First-principles data

With GGA-PBEsol, we obtain for YGe2TaO8 (I-4m2) (remark: doubtful) a CBM effective mass of 1.53 m_e.